DFT results

formula & symmetry & case & method & remark & result \\
\hline
As$_{2}$Pt$_{2}$Sr & P2$_{1}$/c & r2SCAN-optimized geometry with lattice parameters b < c < a & r²SCAN + Boltzmann transport with a constant mean free path & this method missed its lab check; a component's sign depends on the scattering that is assumed; the bands' parts of the mean Hall coefficient nearly cancel, so unequal scattering could change even its sign; so anisotropic that a polycrystal's value can lie far from the mean & 295 K ordinary Hall coeff. (low field, avg. over directions, − for electrons, + for holes) 0.571 ×10⁻¹⁰ m³/C \\
Si(100)-(2×1), with one H on each dimer atom & - & O atom (bonded to 2 Si of the surface) of reacted MoO2Cl2 (split into Cl2HMoO (with H from the slab, on Si) and O (on Si)), coverage 0.85 per nm² & PBEsol ΔSCF on r²SCAN+rVV10 geometries & not checked against measurements; other products may be lower & O 1s BE shift (reference: O attached to Mo in MoO$_{2}$Cl$_{2}$ vapor) -2.67 eV \\
low-density amorphous InGaZnO$_{4}$ (5.53 g/cm³) & - & Ga atom (bonded to 4 O; 2.29 Å from the defect) at an O vacancy (charge +2; the missing O was bonded to 2 In and 1 Ga; nearest metals In at 2.2 Å, Ga at 2.3 Å, In at 2.4 Å, In at 3.3 Å and Ga at 3.6 Å) & r2SCAN & such values missed their lab check; a learned potential made the glass & ⁷¹Ga C_Q 23.9 MHz; electric-field-gradient (EFG) asymmetry η 0.83 \\
baddeleyite-type hafnium oxide & - & sulfur replacing oxygen (SO), on O bonded to 3 Hf at 2.08 Å on average, magnetization 0 μB per cell at charge +6 and 1 μB per cell at charge +5, not the lowest-energy form at charge +5 & HSE06 & it has rearranged away from the named sites; the same atoms are lower as another defect; one charge is never the lowest (negative U); an unsure charge correction & configuration-coordinate difference ΔQ between the q = +6 and q = +5 equilibrium geometries 3.98 amu^½ Å; maximum ionic displacement between the +6 and +5 charge states 0.40 angstrom \\